DFT results

Crystal & Space group & System & Theory & Remark & Near-Fermi-level density of states (DOS, window half-width ≈ 0.4 eV) [states/eV per atom] \\
\hline
Mg3Ga & R-3m & neutral Ga vacancy (site 2 of 2), 32-atom cell & BEEF-vdW & - & 0.378 \\
GaInSc$_{6}$ & P4/mmm, No. 123 & neutral Sc vacancy defect (next to 4 In and 8 Sc), 32-atom simulation cell & PBEsol & doubtful: the average over energy may be far from the value at the Fermi level itself, and can even change the other way & 1.315 \\
CuTi$_{4}$Si$_{4}$ & C2/m, No. 12 & neutral Ti vacancy defect (7-fold site), 27-atom simulation cell & PBEsol & - & 0.554 \\
RhBa$_{4}$O$_{6}$ & I4/mmm, No. 139 & - & HSEsol & doubtful: the run may have ended in a false, metastable or unconverged electronic or spin state & 0.283 \\